| crystal | space group | system | method | electron work function [eV] |
|---|---|---|---|---|
| CaPd₂As₂ | I4/mmm, #139 | (100) face, slab thickness = 4.3 Å | GGA-PBEsol | 4.2 |